Simulation summary

Calculations on MgPbS6Sn4 in P2/m, monoclinic with GGA-PBEsol yield a mean distance from S to its 6 nearest neighbours of 2.853 Å.
Calculations on Cd2Mg2SSe5Sn2 in Cm, monoclinic with HSE06 hybrid DFT yield a mean distance from S to its 6 nearest neighbours of 2.744 Å and a mean distance from Se to its 6 nearest neighbours of 2.879 Å.
With r2SCAN meta-GGA, we obtain for SrSn4Se2S3 in Imm2 a mean distance from S to its 6 nearest neighbours of 2.970 Å.
With r2SCAN meta-GGA, we obtain for In3SSbSe in Cmcm, orthorhombic a mean distance from S to its 6 nearest neighbours of 2.888 Å.
With r2SCAN meta-GGA, we obtain for Mg4O2S3Sr in Cm, monoclinic a mean distance from S to its 6 nearest neighbours of 2.636 Å and a mean distance from O to its 6 nearest neighbours of 2.414 Å.
Calculations on Pb4S2SeTe in Cmmm, orthorhombic with HSE06 hybrid DFT yield a mean distance from S to its 6 nearest neighbours of 3.087 Å.
With r2SCAN meta-GGA, we obtain for Ca4F4SSe in C2/m, monoclinic a mean distance from S to its 6 nearest neighbours of 2.850 Å and a mean distance from Se to its 6 nearest neighbours of 2.882 Å.
With r2SCAN meta-GGA, we obtain for CdPb2S2Se in C2/c, monoclinic a mean distance from S to its 6 nearest neighbours of 2.928 Å and a mean distance from Se to its 6 nearest neighbours of 2.989 Å.